Computed values

- Cd3SnSe4 (space group I-42m), (100) surface, 12.5 Å film: r2SCAN surface energy 0.53 J/m²
- GeSiSn₂ (space group P-6m2), antimony substitutional on silicon (SbSi), 1/8 substitution: BEEF-vdW (remark: doubtful) density of states within about 0.4 eV of the Fermi level 0.196 states/eV per atom
- AuC₂Cr₄Ga (space group P-6m2), neutral antisite gallium on the chromium sublattice (GaCr) (site 1 of 2), 32-atom supercell, referenced to the pure elements: GAM (remark: doubtful: it includes the strain energy of another functional's geometry) defect formation energy 1.39 eV
- Ag₃Ca₂Mg (space group P-3m1): HSE06 theoretical band gap 0.00 eV
- Al₈Co₂Fe (001) surface (space group Immm), 5.3-Å-thick slab: r2SCAN (remark: not the ground state; doubtful) net moment 0.05 μB per atom
- C₆Nb₃V₂W (space group Pm), neutral niobium monovacancy (v(Nb)) (site 2 of 3), 24-atom host supercell: r2SCAN+D3(BJ)+SOC density of states within about 0.4 eV of the Fermi level 0.367 states/eV per atom
- In3Ga2As4Sb (space group Cm), (010) surface, 8.5 Å film: HISS theoretical smallest direct gap 1.848 eV
- CaGaHfIr (space group F-43m): HSE06 volume 17.7 Å³ per atom
- IrPtSi (space group F-43m): HSE06 density of states within about 0.4 eV of the Fermi level 0.257 states/eV per atom
- Mn4AlC2As (space group P-6m2): MACE-MPA-0 (machine-learned potential) volume 10.9 Å³ per atom
- BaSr₂Zn (110) surface (space group P4mm), 5.7-Å-thick slab: r2SCAN+SOC density of states within about 0.2 eV of the Fermi level 1.093 states/eV per atom
- CoF₆MgTl₂ (space group Fm-3m), iron substitutional on cobalt (FeCo), 1/4 substitution: r2SCAN density of states within about 0.4 eV of the Fermi level 0.207 states/eV per atom, spin polarisation near the Fermi level -100 %, net spin moment of the cell 13 μB, largest spin moment on one atom 3.810 μB